## polar orthorhombic (Pca21) Hf0.5Zr0.5O2 with Ti on 3.12% of the cation sites, stress-free, one quasi-random Zr16Hf15TiO64 cell, lowest unconstrained path found for polarization reversal in 32 formula units
PBEsol results
remark: not checked against measurements; its saddle is one of uniform reversal
barrier height for polarization switching: 51.9 meV per formula unit

## polar Pca2₁ phase of Hf0.5Zr0.5O2 with 3.12 cat.% Ga and 3.12 cat.% Ta, stress-free, one Hf15Zr15GaTaO64 SQS, homogeneous ferroelectric reversal, oxygen shifting across the cation planes via the Pbcm phase
r2SCAN results
remark: not checked against measurements
barrier height for polarization switching: 158.8 meV per formula unit
total energy change on polarization reversal with the dopant configuration frozen: -0.6 meV per formula unit
spontaneous polarisation along c, taken as half the switched charge: 71.4 μC/cm2

## Gd-doped wurtzite GaN with Gd on 4.17% of cation sites, stress-free, single Ga46Gd2N48 special quasirandom structure, lowest-barrier path found without constraints for polarization reversal in 48 formula units
LDA results
remark: not checked against measurements
barrier height for polarization switching: 112.7 meV per formula unit

## polar Pca2₁ HfO2 containing Er on 6.25% of cation sites together with compensating O-site vacancies on 1.56% of O sites, stress-free, single Hf30Er2O63 special quasirandom structure, lowest-barrier path found without constraints for polarization reversal in 32 formula units
LDA results
remark: not checked against measurements
barrier height for polarization switching: 50.0 meV per formula unit

## wurtzite Ga0.75Sc0.25N with Lu on 4.17% of the cation sites, stress-free, one quasi-random Ga34Sc12Lu2N48 cell, uniform polarization reversal through the layered hexagonal structure
r2SCAN results
remark: not checked against measurements
barrier height for polarization switching: 251.1 meV per formula unit
total energy change on polarization reversal with the dopant configuration frozen: 3.5 meV per formula unit
spontaneous polarisation along c, taken as half the switched charge: 118.1 μC/cm2

## wurtzite Ga0.75Sc0.25N with Y on 2.08% of the cation sites, stress-free, one quasi-random Ga35Sc12YN48 cell, uniform polarization reversal through the layered hexagonal structure
LDA results
remark: not checked against measurements
barrier height for polarization switching: 240.7 meV per formula unit
total energy change on polarization reversal with the dopant configuration frozen: 4.3 meV per formula unit

## Ce-substituted Pca2₁ HfO2, 6.25% of cation sites, biaxially strained (-1%) (111) film, single Hf30Ce2O64 SQS, coherent polarization reversal through the tetragonal structure
HSE06 on r²SCAN+rVV10 geometries results
remark: not checked against measurements
barrier height for polarization switching: 66.5 meV per formula unit

## polar Pca2₁ HfO2 containing Pb on 3.12% of cation sites together with compensating O-site vacancies on 1.56% of O sites, stress-free, single Hf31PbO63 special quasirandom structure, lowest-barrier path found without constraints for polarization reversal in 32 formula units
HSE06 on r²SCAN+rVV10 geometries results
remark: not checked against measurements
barrier height for polarization switching: 67.0 meV per formula unit

## polar Pca2₁ phase of HfO2 with 6.25 cat.% La and 3.12 cat.% Mo, stress-free, single Hf29La2MoO64 special quasirandom structure, lowest-barrier path found without constraints for polarization reversal in 32 formula units
r2SCAN results
remark: not checked against measurements
barrier height for polarization switching: 32.6 meV per formula unit

## polar Pca2₁ phase of Hf0.5Zr0.5O2 with 12.5 cat.% Lu and 12.5 cat.% Ta, zero external stress, one special quasi-random Hf12Zr12Lu4Ta4O64 cell, domain-wall-free switching with interchange of the spacer and polar layers
LDA results
remark: not checked against measurements; another path to the same state is lower
barrier height for polarization switching: 123.9 meV per formula unit

## polar Pca2₁ phase of ZrO2 with 12.5 cat.% In and 12.5 cat.% Ta, zero stress, single Zr24In4Ta4O64 SQS, homogeneous polarization switching via the tetragonal phase
HSE06 on r²SCAN+rVV10 geometries results
remark: not checked against measurements
barrier height for polarization switching: 47.6 meV per formula unit

## La-doped wurtzite AlN with La on 16.7% of cation sites, (0001) film, +2% biaxial strain, Al40La8N48 SQS cell, homogeneous polarization switching via the h-BN-like structure
HSE06 on r²SCAN+rVV10 geometries results
remark: not checked against measurements
barrier height for polarization switching: 343.9 meV per formula unit

## La-doped wurtzite GaN with La on 8.33% of cation sites, (0001) thin film, +3% epitaxial strain, one Ga44La4N48 SQS supercell, lowest unconstrained path found for ferroelectric switching of 48 f.u.
LDA results
remark: not checked against measurements
barrier height for polarization switching: 76.8 meV per formula unit

## polar orthorhombic (Pca21) HfO2 with Sc on 3.12% of the cation sites and F on 1.56% of the anion sites, stress-free, one quasi-random Hf31ScO63F cell, lowest unconstrained path found for polarization reversal in 32 formula units
r²SCAN+rVV10 results
remark: not checked against measurements
barrier height for polarization switching: 59.1 meV per formula unit

## lanthanum- and cerium-doped Pca2_1 ZrO2 with the two dopants on 6.25% and 3.12% of the cation sites respectively and 1.56% of the O sites vacant for charge compensation, zero external stress, one special quasi-random Zr29La2CeO63 cell, domain-wall-free switching with interchange of the spacer and polar layers
HSE06 on r²SCAN+rVV10 geometries results
remark: not checked against measurements
barrier height for polarization switching: 30.8 meV per formula unit

## polar Pca2₁ Hf0.5Zr0.5O2 containing Y on 12.5% of cation sites together with compensating O-site vacancies on 3.12% of O sites, stress-free, single Hf14Zr14Y4O62 special quasirandom structure, lowest-barrier path found without constraints for polarization reversal in 32 formula units
HSE06 on r²SCAN+rVV10 geometries results
remark: not checked against measurements
barrier height for polarization switching: 66.8 meV per formula unit

## polar orthorhombic (Pca21) ZrO2 with Sc on 6.25% of the cation sites and compensating vacancies on 1.56% of the O sites, (001) film at -2% biaxial strain, one quasi-random Zr30Sc2O63 cell, uniform polarization reversal with the polar and spacer layers swapping roles
r²SCAN+rVV10 results
remark: not checked against measurements
barrier height for polarization switching: 39.3 meV per formula unit
total energy change on polarization reversal with the dopant configuration frozen: 17.6 meV per formula unit
spontaneous polarisation along c, taken as half the switched charge: 55.1 μC/cm2

## polar orthorhombic (Pca21) HfO2 with Gd on 12.5% of the cation sites and Nb on 12.5% of the cation sites, stress-free, one quasi-random Hf24Gd4Nb4O64 cell, uniform polarization reversal with oxygen crossing the cation planes, through Pbcm
r2SCAN results
remark: not checked against measurements
barrier height for polarization switching: 143.4 meV per formula unit
total energy change on polarization reversal with the dopant configuration frozen: 0.9 meV per formula unit
spontaneous polarisation along c, taken as half the switched charge: 69.2 μC/cm2

## polar orthorhombic (Pca21) ZrO2 with Y on 6.25% of the cation sites and compensating vacancies on 1.56% of the O sites, (001) film at -1% biaxial strain, one quasi-random Zr30Y2O63 cell, uniform polarization reversal with oxygen crossing the cation planes, through Pbcm
LDA results
remark: not checked against measurements
barrier height for polarization switching: 136.1 meV per formula unit
total energy change on polarization reversal with the dopant configuration frozen: 2.0 meV per formula unit
spontaneous polarisation along c, taken as half the switched charge: 67.3 μC/cm2

## wurtzite Al0.75Sc0.25N with La on 8.33% of the cation sites, (0001) film at -3% biaxial strain, one quasi-random Al32Sc12La4N48 cell, uniform polarization reversal through the layered hexagonal structure
r²SCAN+rVV10 results
remark: not checked against measurements
barrier height for polarization switching: 466.9 meV per formula unit
total energy change on polarization reversal with the dopant configuration frozen: 18.5 meV per formula unit
spontaneous polarisation along c, taken as half the switched charge: 127.1 μC/cm2

## orthorhombic Pca2₁ ZrO2, (111)-oriented film at -1% biaxial strain, lowest unconstrained polarization-switching path found for 32 formula units
r²SCAN+rVV10 results
remark: not checked against measurements
barrier height for polarization switching: 36.1 meV per formula unit

## polar orthorhombic (Pca2_1) ZrO2, Y on 6.25% of cation sites, compensating O vacancies on 1.56% of O sites, uncompensated O vacancies on 3.12% of O sites, zero stress, single Zr30Y2O61 SQS, homogeneous polarization switching via the tetragonal phase
r²SCAN+rVV10 results
remark: not checked against measurements
barrier height for polarization switching: 48.8 meV per formula unit
total energy change on polarization reversal with the dopant configuration frozen: 34.7 meV per formula unit
spontaneous polarisation along c, taken as half the switched charge: 48.2 μC/cm2

## polar orthorhombic (Pca21) ZrO2 with Yb on 6.25% of the cation sites and compensating vacancies on 1.56% of the O sites, stress-free, one quasi-random Zr30Yb2O63 cell, uniform polarization reversal through the tetragonal structure
r2SCAN results
remark: not checked against measurements
barrier height for polarization switching: 29.9 meV per formula unit
total energy change on polarization reversal with the dopant configuration frozen: 9.9 meV per formula unit
spontaneous polarisation along c, taken as half the switched charge: 46.9 μC/cm2

## polar orthorhombic (Pca21) Hf0.5Zr0.5O2 with Dy on 12.5% of the cation sites and compensating vacancies on 3.12% of the O sites, stress-free, one quasi-random Hf14Zr14Dy4O62 cell, lowest unconstrained path found for polarization reversal in 32 formula units
PBEsol results
remark: not checked against measurements
barrier height for polarization switching: 64.3 meV per formula unit